Computed values

PW6B95-D3(BJ)//ωB97X-D3(BJ) gives the gas-phase addition RuOF4 + N2H4 → Ru(NH2NH)(OH)F4 (remark: not checked against measurements; spin-contaminated) an activation enthalpy at 298 K (from separated reactants, singlet path) of 2.3 kJ/mol.
DFT (PBEsol) gives the band of the O-H stretch of OH bonded to B (one mode per cell) at the reacting site before the step B-O-H* + HfCl4 → B-O-HfCl3* + HCl (earlier: BCl3 binds at O-H and loses Cl as HCl, then H2O replaces the grafted group's Cl with OH, releasing HCl (twice)) on α-cristobalite SiO2(101) with a single-silanol density of 4.9 nm⁻² (lateral cell size 1.6 nm²) (remark: not checked against measurements; rough, from few k-points) an infrared intensity (per cell, summed over both in-plane directions) of 52 km/mol.
r2SCAN meta-GGA predicts that substitutional Si on the Al site neighboring a vacant O site in rhombohedral perovskite lanthanum aluminum oxide (charge +1, atom: Si with 5 O at 1.81 to 1.83 Å, part of the defect) has a Bader charge of Si (ground state) of 2.25 e.
r2SCAN meta-GGA gives orthorhombic molybdenum hemicarbide (space group Pbcn) (ζ-Fe2N structure type, a < c < b setting, uniaxial tensile stress along [100] with all other stress components relaxed to zero) a Young's modulus (at small strain) of 331 GPa.
r²SCAN on HSE06 geometries gives substitutional N on the As site neighboring substitutional Sn on the Ga site in ZB gallium(III) arsenide (charge 0, spin 1/2, about C3v symmetry, nucleus: Ga with 4 As at 2.45 to 2.46 Å, 6.47 Å from the atom with the most spin, mean of 3 alike) (remark: a mean over unlike nuclei or directions) a net spin on the atom (in its Voronoi cell) of 0.020 electrons.
RPBE//rev-vdW-DF2 predicts that adsorbed Si2H6 on dmap-precovered (1.9 nm⁻²) Ni/Si-terminated NiSi(111) (1.54 nm² cell, dmap: 1-dimethylamino-2-propoxide) (remark: the same calculation in rev-vdW-DF2 missed its lab check on clean surfaces; an adsorbed state may be short-lived; the layer has a lower arrangement that the search missed; the clean surface's cell may differ in width) has a change in adsorption energy from the clean surface (positive if weaker) of 0.10 eV.
HSE06 hybrid DFT gives substitutional B neighboring substitutional S in diamond cubic elemental silicon (most favourable atomic arrangement for each defect charge) a change in formation energy at a hydrostatic volume change of -1.5% (charge +1, Fermi level at the valence band top) of -111 meV, a change in formation energy at a hydrostatic volume change of +1.5% (charge +1, Fermi level at the valence band top) of 101 meV, a change in formation energy at -2% biaxial strain in the (001) plane in the most favourable orientation (charge +1, Fermi level at the valence band top) of -111 meV, a change in formation energy at +2% biaxial strain in the (001) plane in the most favourable orientation (charge +1, Fermi level at the valence band top) of 317 meV, a change in formation energy at -1% strain under uniaxial stress along [110] in the most favourable orientation (charge +1, Fermi level at the valence band top) of -8 meV and a change in formation energy at +1% strain under uniaxial stress along [110] in the most favourable orientation (charge +1, Fermi level at the valence band top) of 36 meV.
LDA on rescaled PBEsol geometries predicts that cubic wolfram(855) surface (space group Im-3m) (unreconstructed (211) vicinal) (remark: not checked against measurements) has a work function of 4.49 eV. Experimentally, W (Im-3m) has a work function of 4.52 eV (thermionic emitter).
r²SCAN+rVV10 predicts that the reaction O(surface) + 2 HCl(g) → 2 Cl(surface) + H2O(g) on bare tetragonal SrTiO3(001), SrO-ended, after 0.8 O per nm² were each replaced by 2 Cl (lateral cell area of 1.21 nm²) (remark: not checked against measurements) has a mean reaction energy (from zero up to this coverage) of -3.62 eV.
LDA on PBEsol geometries gives randomly placed Si atoms on Co sites in Co2Si (space group Pnma) (6.2 per 100 lattice sites, or 9% of the Co sites, begun with parallel moments) (remark: any ferromagnetism of this host is weak, and may not be real) a mean size of an atom's magnetic moment of 0.04 μB and a largest size of an atom's magnetic moment of 0.26 μB.
DD-PBE0 on HSE06 geometries predicts that substitutional Al on the Sn site neighboring substitutional Zn on the Sn site in rutile stannic oxide (charge -2, spin 1/2, about Cs symmetry, nucleus: Sn with 6 O at 2.02 to 2.09 Å, 4.8 Å from the atom with the most spin) has a net spin on the atom (in its Voronoi cell) of -0.001 electrons.
PBEsol on HSE06 geometries predicts that substitutional Mn on the Ga site neighboring substitutional P on the N site in wurtzite gallium(III) nitride (charge 0, spin 2, about C3v symmetry, nucleus: Ga with 4 N at 1.94 to 2.01 Å, 4.65 Å from the atom with the most spin) (remark: the isotropic part lacks core polarization) has an isotropic ⁶⁹Ga hyperfine coupling a of 2.76 MHz and an axial ⁶⁹Ga hyperfine coupling b (A∥ = a + 2b) of 0.20 MHz.
HSE06 (partly with r²SCAN force constants) + T-matrix and Boltzmann transport predicts that V_Te in cubic zinc telluride (space group F-43m) (defects of charge +2, ignoring scattering from mobile carriers) (remark: the same calculation in r2SCAN missed its lab check on dopants that give free carriers; the defect's scattering is probably a little low; a lower structure may have been missed; this charge state may not be the stable one) has a threshold defect concentration (lowering the lattice thermal conductivity at 300 K by 10%) of 3.4e+18 cm⁻³ and a threshold defect concentration (lowering the lattice thermal conductivity at 300 K by 50%) of 4.4e+19 cm⁻³.
r2SCAN meta-GGA predicts that a Ga atom (bonded to 5 O at 1.90 to 2.10 Å) in amorphous indium gallium oxide with an atomic In:Ga ratio of 3:1 (quenched, defect-free, sample ID 8) (remark: such values missed their lab check; a learned potential made the glass) has a quadrupole coupling C_Q of ⁷¹Ga of 17.5 MHz and a field-gradient asymmetry η of 0.28.
PBEsol on HSE06 geometries gives an N vacancy (charge +1; 6.2 Å into the GaN from the interface at the N face (000-1) of GaN; nearest its centre are Ga at 2.0 Å, Ga at 2.0 Å and Ga at 2.0 Å) in a stack of coherently strained Al0.25Ga0.75N on GaN(0001) (remark: atoms' shifts narrowly missed their lab check; one small model of the interface; the alloy is an ordered stand-in) an initial-state Ga 2p binding-energy shift caused by the defect (mean over 3 atoms 2.0 Å from the defect's centre, the lower in value of 2 sorts there) of 0.90 eV, an initial-state Ga 2p binding-energy shift caused by the defect (one atom 2.0 Å from the defect's centre, the higher in value of 2 sorts there) of 0.97 eV, an initial-state N 1s binding-energy shift caused by the defect (mean over 10 atoms 3.2 Å from the defect's centre, the lower in value of 2 sorts there) of 0.46 eV, an initial-state N 1s binding-energy shift caused by the defect (mean over 2 atoms 3.2 Å from the defect's centre, the higher in value of 2 sorts there) of 0.51 eV and an initial-state Ga 2p binding-energy shift caused by the defect (one atom 3.2 Å from the defect's centre) of 0.33 eV.
B2GP-PLYP-D3(BJ)//ωB97X-D3(BJ) gives the gas-phase dissociative electron attachment e⁻ + VEt3(OH) → VEt3⁻ (rearranged) + OH (remark: not checked against measurements) a thermochemical threshold energy at 0 K of 3.75 eV.